Calculated properties

Q: What does r2SCAN+rVV10 give for ZrO$_2$:Lu (Pca2₁, 6.25% cation-site substitution, 1.56% of O sites vacant for charge balance) ((001) thin film under 0% epitaxial strain, equal biaxial, one Zr$_{30}$Lu$_2$O$_{63}$ SQS supercell, single-domain, Cartesian 1 along the longest lattice vector of the polar cell, 3 along +P with fluorite as the zero of polarization) (remark: not checked against measurements)?
A: The d$_{33}$,eff of a clamped film along the film normal is -3.83 pm/V.

Q: What does r2SCAN+rVV10 give for P21/c Hf$_{0.5}$Zr$_{0.5}$O$_2$ with 3.12% of the cations replaced by Ca, charge-balanced by O vacancies at 1.56% site concentration (film constrained in plane to the (001) net of the polar phase, biaxially strained by +3%, own lowest-energy orientation, alloy modeled by one Zr$_{16}$Hf$_{15}$CaO$_{63}$ SQS)?
A: The O effective coordination number is 3.4 and the average bond length l$_{av}$ of O is 2.140 angstrom.

Q: What does RPBE ΔSCF on r2SCAN+rVV10 geometries give for a surface Mo atom (bonded to O and 10 Mo, and to 2 C of the adsorbate; 0.9 Å below the adsorbate-free surface's top heavy atom) beside intact adsorbed RuCpEt(CO)2 on Mo(110), with half a layer of O in threefold hollows (2×1) (coverage 0.89 per nm²) (remark: its lab check passed, but had no case like this)?
A: The binding energy of the Mo 3d5/2 photoemission line (zero at the Fermi level, calibrated using one measured line) is 228.24 eV and the Mo 3d5/2 relative binding energy (substrate line set to zero) is 0.35 eV.

Q: What does rev-vdW-DF2 give for substitutional Cl at the Ni site 1.4 Å below the Al-terminated NiAl(100) surface (remark: metastable, as the impurity lies over 1 eV lower away from the site)?
A: The perpendicular height of chlorine measured from the outermost atoms of the clean surface is -1.50 angstrom, the displacement Δr of Cl from its nominal lattice site is 0.15 angstrom, the distance from the chlorine atom to its nearest aluminum neighbor is 2.54 angstrom, the distance from the chlorine atom to its nearest nickel neighbor is 2.83 angstrom, the q$_{Bader}$(Cl) is -1.19 e and the maximum displacement of the host atoms is 0.28 angstrom.